crystal	space group	theory	mean Bader charge on barium atoms [e]	mean Bader charge on germanium atoms [e]	mean Bader charge on fluorine atoms [e]
Ba5 F1 Ge3	#140	r2SCAN meta-GGA	1.19	-1.70	-0.89